| compound | space group | theory | remark | effective mass of electrons [m₀] |
|---|---|---|---|---|
| PtZrHfSe3STe2 | Cm | vdW-DF | doubtful: the gap is so narrow that the bands may be inverted | 1.94 |
| TaCu3S3Te | R3m | DFT-r2SCAN | - | 1.16 |
| CaCsAs | P4/nmm | DFT-r2SCAN | - | 0.34 |
| Ag3PS4 | P-43m | DFT-r2SCAN | - | 0.36 |
| SnCaK2S4 | P2/m | BEEF-vdW | - | 0.26 |
| Na3Fr2Br2Cl3 | Cm | DFT-PBEsol | - | 0.34 |
| HgMgO2 | R-3m | r2SCAN+D3(BJ) | - | 0.43 |
| Ti2SnO6 | P-31m | WC | - | 0.74 |
| CdMg4O5 | I4/m | DFT-r2SCAN | - | 0.33 |
| InAl3Mg2Se8 | R-3m | DFT-HSE06 | - | 0.30 |
| Sr2HfS4 | I4/mmm | GLLB-SC | - | 0.29 |
| Mg4SiGeO8 | I-4 | DFT-r2SCAN | - | 0.40 |
| VLiNaKTe4 | I-4 | DFT-PBEsol | - | 0.60 |
| BaMgZnSe3 | Cmcm | DFT (LDA) | - | 0.34 |
| Li3CuCl4 | I-42m | DFT-r2SCAN | - | 0.46 |
| HgMgRb2F6 | Fm-3m | DFT-r2SCAN | - | 0.62 |
| HgSnS2 | P3m1 | DFT-PBEsol | doubtful: it relaxed to a cell whose proportions differ from the given one's by over 8% | 0.42 |
| PdSrCl6 | R-3m | DFT-r2SCAN | doubtful | 0.36 |
| YLiC | F-43m | DFT-r2SCAN | - | 1.47 |
| LiAgGa2Se4 | I-42m | r2SCAN+D3(BJ) | - | 0.17 |
| AgCs5I4 | I4/mmm | PBEsol+D3(BJ) | - | 0.46 |
| Ag2AsGaO4 | P-3m1 | DFT-HSE06 | - | 0.53 |
| AgZnVO4 | I-4 | DFT (LDA) | - | 1.29 |
| InBaP | P3m1 | DFT-PBEsol | doubtful: two programs disagree under PBEsol | 1.26 |
| GeSi7C8 | P-4m2 | optB88-vdW | doubtful | 0.34 |
| ZnMgSe2 | R3m | DFT (LDA) | - | 0.12 |
| Ga5PAs4 | I-4m2 | TM | - | 0.07 |
| Al6C3TeS2 | C2 | DFT-r2SCAN | doubtful: the gap is so narrow that the bands may be inverted | 0.24 |
| HfIn2N2 | R-3m | HSE06+D3(BJ) | doubtful: the gap is so narrow that the bands may be inverted | 0.27 |
| Cu3FrS2 | P-3m1 | BLYP+D4+SOC | doubtful | 0.48 |
| Cu2ScYO4 | P-3m1 | EV93 | - | 1.02 |
| NaSbOCl4 | C2/m | rVV10 | - | 0.40 |